DFT results

Li2NiF4 (Cmmm)
functional: r²SCAN+U
remark: the magnetic order is undecided
magnetization M: 0.00 Bohr magnetons per atom

ZnIn2SeS2 (P3m1)
functional: r²SCAN+rVV10
magnetization M: 0.00 Bohr magnetons per atom

Cs2LiVO4 (Pmn21)
functional: r²SCAN+rVV10
magnetization M: 0.00 Bohr magnetons per atom

K2Na2BeP2 (R-3m)
functional: r²SCAN+rVV10
magnetization M: 0.00 Bohr magnetons per atom

ThRe2Ge2 (I4/mmm)
functional: r2SCAN meta-GGA
magnetization M: 0.00 Bohr magnetons per atom

LuTiN2 (R-3m)
functional: r2SCAN meta-GGA
magnetization M: 0.00 Bohr magnetons per atom

ordered Na0.5Li2.5Sn (R-3m)
functional: r2SCAN meta-GGA
magnetization M: 0.00 Bohr magnetons per atom

glaserite-type K1.5Na0.5SeO4 (P-3m1)
functional: r²SCAN+rVV10
magnetization M: 0.00 Bohr magnetons per atom